Calculated properties

Compound, Space group, Functional, Theoretical band gap [eV]
C2 Hf1 Si1, P63mc, PBE, 1.07